First-principles data

1. SnPtK (Pnma), (101) surface plane: r2SCAN meta-GGA (remark: on (101), C next to K and Pt, O to K, Pt and Sn) r²SCAN barrier height Eb for dissociative chemisorption of gaseous CO2 0.34 eV, kinetic barrier to dissociation of surface-bound CO2 with the r2SCAN meta-GGA 1.75 eV, r²SCAN transition state energy for dissociative chemisorption of CO2 0.34 eV
2. Sn8BeLa16Ca7O48 (P1): HSE06 hybrid DFT E_hull (compound itself excluded from the hull) 50 meV/atom
3. RhSiSe (P21/c): r2SCAN meta-GGA B0 139 GPa
4. CaLa4O6 (C2/m): r2SCAN meta-GGA B0 100 GPa